Calculated properties

Within r2SCAN on HSE06 geometries, a pair made of Al-site Li and N-site S in w-AlN (charge +2, spin 3/2, about C3v symmetry, nucleus: Al with 4 N at 1.85 to 1.94 Å and 1 Li at 2.58 Å, 1.94 Å from the atom with the most spin, mean of 3 alike) (remark: the ground state is unsure) is found to have a quadrupole coupling constant C_Q(²⁷Al) of 8.07 MHz and an atomic spin population (Voronoi partitioning) of 0.003 electrons.